* Ti3MoSi4 in Pmmm, +3% biaxial strain in the (001) plane: DFT-PBEsol near-Fermi-level density of states (DOS, window half-width ≈ 0.2 eV) 0.627 states/eV per atom, energy relative to the unstrained structure 12.89 meV atom⁻¹, mean in-plane stress σ_∥ (positive = tensile) 5.026 GPa
* Bi₂Ag₂NaRb₃ in Pm: optB88-vdW average volume per atom 37 Å^3/atom